## Zr8Al (I4/mmm, #139)
r²SCAN results
electrical resistivity of a square nanowire 8 nm wide at room temperature (r2SCAN, with any SOC correction): 111.1 μΩ·cm
electron Drude lifetime τD at room temperature from r2SCAN, with spin–orbit correction if any: 5.3 fs
electron-phonon resistivity at 77 K in the Ziman approximation: 17.61 μΩ·cm
plasma frequency ωp (r²SCAN, with any spin-orbit correction): 3.08 eV
r2SCAN phonon-limited temperature coefficient of resistivity α at room temperature with any correction for spin-orbit coupling: 0.351 % per K
resistivity anisotropy ρ_max/ρ_min (r2SCAN, with any spin-orbit correction): 1.10

## YPd2Ga (Pnma)
r²SCAN results
electrical resistivity of a square nanowire 8 nm wide at room temperature (r2SCAN, with any SOC correction): 39.5 μΩ·cm
electron Drude lifetime τD at room temperature from r2SCAN, with spin–orbit correction if any: 8.0 fs
phonon contribution to the resistivity at 77 K from Ziman's formula with the r2SCAN functional and any spin-orbit coupling (SOC) correction: 9.51 μΩ·cm
plasma frequency ωp (r²SCAN, with any spin-orbit correction): 3.57 eV
r2SCAN phonon-limited temperature coefficient of resistivity α at room temperature with any correction for spin-orbit coupling: 0.348 % per K
resistivity anisotropy ρ_max/ρ_min (r2SCAN, with any spin-orbit correction): 2.50

## LiBa2Rh (R3m, #160)
r²SCAN results
electrical resistivity of a square nanowire 8 nm wide at room temperature (r2SCAN, with any SOC correction): 57.9 μΩ·cm
Drude relaxation time at room temperature: 20.8 fs
phonon contribution to the resistivity at 77 K from Ziman's formula with the r2SCAN functional and any spin-orbit coupling (SOC) correction: 12.02 μΩ·cm
ħω_p (r²SCAN): 2.14 eV
r2SCAN phonon-limited temperature coefficient of resistivity α at room temperature with any correction for spin-orbit coupling: 0.341 % per K
resistivity anisotropy ρ_max/ρ_min (r2SCAN, with any spin-orbit correction): 1.46

## Sc4AsS3 (Cmmm, #65), spin-orbit: if heavy
r²SCAN results
electrical resistivity of a square nanowire 8 nm wide at room temperature (r2SCAN, with any SOC correction): 35.3 μΩ·cm

## Zr3ZnO (Cmcm, #63)
r²SCAN results
electrical resistivity of a square nanowire 8 nm wide at room temperature (r2SCAN, with any SOC correction): 34.0 μΩ·cm
electron Drude lifetime τD at room temperature from r2SCAN, with spin–orbit correction if any: 7.3 fs
phonon contribution to the resistivity at 77 K from Ziman's formula with the r2SCAN functional and any spin-orbit coupling (SOC) correction: 8.40 μΩ·cm
plasma frequency ωp (r²SCAN, with any spin-orbit correction): 3.47 eV
r2SCAN phonon-limited temperature coefficient of resistivity α at room temperature with any correction for spin-orbit coupling: 0.367 % per K
resistivity anisotropy ρ_max/ρ_min (r2SCAN, with any spin-orbit correction): 5.59

## Ti5Si (R32, #155)
r²SCAN results
electrical resistivity of a square nanowire 8 nm wide at room temperature (r2SCAN, with any SOC correction): 87.9 μΩ·cm
electron Drude lifetime τD at room temperature from r2SCAN, with spin–orbit correction if any: 9.0 fs
phonon contribution to the resistivity at 77 K from Ziman's formula with the r2SCAN functional and any spin-orbit coupling (SOC) correction: 9.42 μΩ·cm
plasma frequency ωp (r²SCAN, with any spin-orbit correction): 2.64 eV
temperature coefficient of resistivity (TCR) due to electron-phonon scattering at room temperature: 0.381 % per K
resistivity anisotropy ρ_max/ρ_min (r2SCAN, with any spin-orbit correction): 1.45

## ScTiN2 (I4_1/amd, #141), spin-orbit: if heavy
r²SCAN results
electrical resistivity of a square nanowire 8 nm wide at room temperature (r2SCAN, with any SOC correction): 29.4 μΩ·cm

## Cu8In (I4/mmm)
r²SCAN results
electrical resistivity of a square nanowire 8 nm wide at room temperature (r2SCAN, with any SOC correction): 11.1 μΩ·cm
electron Drude lifetime τD at room temperature from r2SCAN, with spin–orbit correction if any: 20.2 fs
phonon contribution to the resistivity at 77 K from Ziman's formula with the r2SCAN functional and any spin-orbit coupling (SOC) correction: 0.59 μΩ·cm
plasma frequency ωp (r²SCAN, with any spin-orbit correction): 8.45 eV
r2SCAN phonon-limited temperature coefficient of resistivity α at room temperature with any correction for spin-orbit coupling: 0.354 % per K
ratio of the largest to the smallest principal resistivity: 1.10

## Ti3NbC (C2/m, #12)
r²SCAN results
electrical resistivity of a square nanowire 8 nm wide at room temperature (r2SCAN, with any SOC correction): 117.3 μΩ·cm
electron Drude lifetime τD at room temperature from r2SCAN, with spin–orbit correction if any: 6.4 fs
phonon contribution to the resistivity at 77 K from Ziman's formula with the r2SCAN functional and any spin-orbit coupling (SOC) correction: 16.52 μΩ·cm
plasma frequency ωp (r²SCAN, with any spin-orbit correction): 2.63 eV
r2SCAN phonon-limited temperature coefficient of resistivity α at room temperature with any correction for spin-orbit coupling: 0.374 % per K
resistivity anisotropy ρ_max/ρ_min (r2SCAN, with any spin-orbit correction): 1.23

## ZrNb5C6 (C2/m)
r²SCAN results
electrical resistivity of a square nanowire 8 nm wide at room temperature (r2SCAN, with any SOC correction): 39.6 μΩ·cm
electron Drude lifetime τD at room temperature from r2SCAN, with spin–orbit correction if any: 4.7 fs
phonon contribution to the resistivity at 77 K from Ziman's formula with the r2SCAN functional and any spin-orbit coupling (SOC) correction: 3.38 μΩ·cm
plasma frequency ωp (r²SCAN, with any spin-orbit correction): 6.04 eV
r2SCAN phonon-limited temperature coefficient of resistivity α at room temperature with any correction for spin-orbit coupling: 0.415 % per K
resistivity anisotropy ρ_max/ρ_min (r2SCAN, with any spin-orbit correction): 1.17

## Ba2CuZn (P63/mmc)
r²SCAN results
electrical resistivity of a square nanowire 8 nm wide at room temperature (r2SCAN, with any SOC correction): 62.0 μΩ·cm
electron Drude lifetime τD at room temperature from r2SCAN, with spin–orbit correction if any: 8.4 fs
phonon contribution to the resistivity at 77 K from Ziman's formula with the r2SCAN functional and any spin-orbit coupling (SOC) correction: 10.80 μΩ·cm
plasma frequency ωp (r²SCAN, with any spin-orbit correction): 3.48 eV
r2SCAN phonon-limited temperature coefficient of resistivity α at room temperature with any correction for spin-orbit coupling: 0.340 % per K
ratio of the largest to the smallest principal resistivity: 1.19

## TiZnAl2 (P4/mmm, #123)
r²SCAN results
electrical resistivity of a square nanowire 8 nm wide at room temperature (r2SCAN, with any SOC correction): 22.6 μΩ·cm
electron Drude lifetime τD at room temperature from r2SCAN, with spin–orbit correction if any: 27.5 fs
phonon contribution to the resistivity at 77 K from Ziman's formula with the r2SCAN functional and any spin-orbit coupling (SOC) correction: 0.52 μΩ·cm
plasma frequency ωp (r²SCAN, with any spin-orbit correction): 5.15 eV
r2SCAN phonon-limited temperature coefficient of resistivity α at room temperature with any correction for spin-orbit coupling: 0.410 % per K
resistivity anisotropy ρ_max/ρ_min (r2SCAN, with any spin-orbit correction): 1.20

## Zr4RhSi (Cmmm, #65), spin-orbit: if heavy
r²SCAN results
electrical resistivity of a square nanowire 8 nm wide at room temperature (r2SCAN, with any SOC correction): 110.9 μΩ·cm

## LiSc3O4 (Pm-3m)
r²SCAN results
electrical resistivity of a square nanowire 8 nm wide at room temperature (r2SCAN, with any SOC correction): 25.3 μΩ·cm
Drude relaxation time at room temperature: 10.4 fs
phonon contribution to the resistivity at 77 K from Ziman's formula with the r2SCAN functional and any spin-orbit coupling (SOC) correction: 0.69 μΩ·cm
ħω_p (r²SCAN): 5.62 eV
r2SCAN phonon-limited temperature coefficient of resistivity α at room temperature with any correction for spin-orbit coupling: 0.460 % per K
resistivity anisotropy ρ_max/ρ_min (r2SCAN, with any spin-orbit correction): 1.00

## LaPd2Ge2 (I4/mmm, #139)
r²SCAN results
electrical resistivity of a square nanowire 8 nm wide at room temperature (r2SCAN, with any SOC correction): 24.4 μΩ·cm
electron Drude lifetime τD at room temperature from r2SCAN, with spin–orbit correction if any: 6.5 fs
electron-phonon resistivity at 77 K in the Ziman approximation: 5.92 μΩ·cm
plasma frequency ωp (r²SCAN, with any spin-orbit correction): 5.17 eV
r2SCAN phonon-limited temperature coefficient of resistivity α at room temperature with any correction for spin-orbit coupling: 0.345 % per K
resistivity anisotropy ρ_max/ρ_min (r2SCAN, with any spin-orbit correction): 2.44

## La2Pd4Si3P (P4mm, #99)
r²SCAN results
electrical resistivity of a square nanowire 8 nm wide at room temperature (r2SCAN, with any SOC correction): 25.2 μΩ·cm
electron Drude lifetime τD at room temperature from r2SCAN, with spin–orbit correction if any: 9.4 fs
phonon contribution to the resistivity at 77 K from Ziman's formula with the r2SCAN functional and any spin-orbit coupling (SOC) correction: 4.16 μΩ·cm
plasma frequency ωp (r²SCAN, with any spin-orbit correction): 4.64 eV
temperature coefficient of resistivity (TCR) due to electron-phonon scattering at room temperature: 0.363 % per K
resistivity anisotropy ρ_max/ρ_min (r2SCAN, with any spin-orbit correction): 2.02